Computed values

HSE gives neutral Va<sub>Ni</sub> in HfMoNiTi (space group P4mm, tetragonal) (32 atoms/cell) a density of states within about 0.4 eV of the Fermi level of 0.643 states/eV per atom.
HSE12+SOC gives the (010) surface of InAlTe3 (space group P21/c) (16.2 Å film) (remark: doubtful: the cells may differ in a second way, such as a distortion that only some of them made, so their differences needn't come from the stated change) a calculated band gap of 1.64 eV.
r2SCAN+rVV10 predicts that AsCo<sub>4</sub>Ge<sub>3</sub>La<sub>2</sub> (space group P4mm, tetragonal) has a density of states within about 0.4 eV of the Fermi level of 0.639 states/eV per atom, a spin polarisation near the Fermi level of -1.85 % and a largest spin moment on one atom of 1.028 μB.
r2SCAN+rVV10 gives the (111) facet of CrH<sub>6</sub>Sc<sub>2</sub> (space group Fm-3m, cubic) (7.5 Å slab) an electron affinity of 2.18 eV.
mBEEF gives Br<sub>S</sub> in CdSTe<sub>2</sub>Zn<sub>2</sub> (space group Imm2, orthorhombic) (1/5 substitution) a calculated widest gap near the Fermi level of 1.256 eV and a calculated gap between filled and empty levels of 0.000 eV.
r2SCAN+rVV10 predicts that Ag<sub>3</sub>Pt (space group P-6m2, hexagonal) has a density of states within about 0.4 eV of the Fermi level of 0.315 states/eV per atom.
LDA+SOC gives Sb substituting for Se (site 2 of 3) in TaW3S2Se6 (space group P-6m2) (16.7% Sb) a density of states within about 0.4 eV of the Fermi level of 0.362 states/eV per atom.
PET-OMat-S (machine-learned potential) predicts that AgAs<sub>2</sub>PdSr (space group P4/nmm, tetragonal) has an elastic constant C44 of 29.25 GPa, a Poisson's ratio (Hill average) of 0.343, a longitudinal speed of sound in a polycrystal of 3.918 km/s, a transverse speed of sound in a polycrystal of 1.914 km/s and an elastic Debye temperature of 230.2 K.